| Formula | Symmetry | Method | Result |
|---|---|---|---|
| Sc<sub>4</sub>MgRh<sub>2</sub>Pd | R-3m | r²SCAN | colour CIELAB (L*) 70; colour CIELAB (a*) 2; colour CIELAB (b*) 9; colour CIELAB (C*) 9 |
| Bi<sub>2</sub>SnS<sub>4</sub> | C2/m | r²SCAN shifted to the HSE06 gap + SOC | refractive index at long wavelengths 3.90; electronic permittivity 15.2; refractive index at 589 nm 3.98; birefringence at long wavelengths 0.362; birefringence at 589 nm 0.580; onset of direct absorption at 1 per μm 0.64 eV |
| BiSn<sub>3</sub>S<sub>6</sub> | P2<sub>1</sub>/m | r²SCAN+rVV10 | mean Bader charge (Bi) 1.34 e; mean Bader charge (Sn) 1.36 e; mean Bader charge (S) -0.90 e |
| C<sub>6</sub>H<sub>8</sub>CaN<sub>2</sub>O<sub>8</sub>S<sub>2</sub> | P-1 | r²SCAN+rVV10 | elastic constant (C45) 8.6 GPa; elastic constant (C46) 4.4 GPa; elastic constant (C56) 2.1 GPa |